Computed values

When the (110) surface of monoclinic Ag1 O8 Pd4 (C2/m) (5.2 Å film) is calculated with AM05, the near-Fermi-level density of states (DOS, window half-width ≈ 0.2 eV) is 0.579 states/eV per atom.
When the (100) surface of CaAg4Zn2 (I4/mmm) (10.4 Å film) is calculated with r2SCAN+rVV10 (remark: doubtful), the near-Fermi-level density of states (DOS, window half-width ≈ 0.2 eV) is 0.391 states/eV per atom.
We ran HSE12 on the (100) surface of YPd7Si2 (I4/mmm) (6.0 Å film) and found that its near-Fermi-level density of states (DOS, window half-width ≈ 0.2 eV) is 0.255 states/eV per atom.
When a (0001)-oriented slab of Ag3 Au2 (about 12 Å thick ({111} on the underlying cubic axes)) is calculated with PBEsol, the near-Fermi-level density of states (DOS, window half-width ≈ 0.2 eV) is 0.281 states/eV per atom.
We ran OFR2 on the (001) surface of monoclinic Au1 Pd3 Sn1 (C2/c) (4.6 Å film) and found that its near-Fermi-level density of states (DOS, window half-width ≈ 0.2 eV) is 0.407 states/eV per atom.
We ran HSE06 on the (001) surface of monoclinic Ag1 Ca1 Sr1 (C2/m) (7.2 Å film) and found that its near-Fermi-level density of states (DOS, window half-width ≈ 0.2 eV) is 0.792 states/eV per atom.
We ran HSE12s on the (110) surface of Zr2PdAl (P4/mmm) (6.4 Å film) and found that its near-Fermi-level density of states (DOS, window half-width ≈ 0.2 eV) is 0.626 states/eV per atom.
When the (100) surface of orthorhombic B1 Pt2 Rh1 (Pmmn) (8.3 Å film) is calculated with HSE06 (remark: doubtful: the cells may differ in a second way, such as a distortion that only some of them made, so their differences needn't come from the stated change), the near-Fermi-level density of states (DOS, window half-width ≈ 0.2 eV) is 0.463 states/eV per atom.
We ran HSE06 on the (100) surface of monoclinic F6 H1 Hg1 Li2 (C2/m) (5.6 Å film) and found that its near-Fermi-level density of states (DOS, window half-width ≈ 0.2 eV) is 0.331 states/eV per atom.
When monoclinic Au1 Co1 Hf2 (P21/m) is calculated with HSE06, the near-Fermi-level density of states (DOS, window half-width ≈ 0.2 eV) is 0.446 states/eV per atom.
We ran vdW-DF-cx on hexagonal Mo2 N4 Nb1 Ti1 (P-6m2) and found that its near-Fermi-level density of states (DOS, window half-width ≈ 0.2 eV) is 0.412 states/eV per atom.
When the (010) surface of monoclinic Al4 Mg2 Sr3 (C2/m) (9.6 Å film) is calculated with HSE06, the near-Fermi-level density of states (DOS, window half-width ≈ 0.2 eV) is 0.425 states/eV per atom.
When the (010) surface of orthorhombic Ge2 Hf1 Zr1 (Pmc21) (16.0 Å film) is calculated with r2SCAN+D3(BJ), the near-Fermi-level density of states (DOS, window half-width ≈ 0.2 eV) is 0.575 states/eV per atom.
We ran vdW-DF-cx on the (11-20) surface of trigonal Ag1 Al6 Cu1 Ni2 (P3m1) (8.2 Å film) and found that its near-Fermi-level density of states (DOS, window half-width ≈ 0.2 eV) is 0.332 states/eV per atom.
We ran r2SCAN+D3(BJ) on the (100) surface of tetragonal In1 Mg7 Sn2 (I4/mmm) (9.6 Å film) and found that its near-Fermi-level density of states (DOS, window half-width ≈ 0.2 eV) is 0.250 states/eV per atom.
When the (100) surface of tetragonal Co2 Si2 W1 (I4/mmm) (3.5 Å film) is calculated with r2SCAN, the near-Fermi-level density of states (DOS, window half-width ≈ 0.2 eV) is 0.710 states/eV per atom, the spin polarization near the Fermi level is -6.61 % and the largest local spin magnetic moment μ_spin is 1.392 Bohr magnetons.